Simulation summary

formula & space group & method & result & lab value \\
\hline
BaSrSbCl & R3m & DFT-HSE06 & calculated Eg^dir 1.861 eV; hole effective mass (harmonic mean over directions) 0.627 m₀ & - \\
ThO2 & Fm-3m & DFT-HSE06 & calculated Eg^dir 6.261 eV & band gap 5.75 eV \\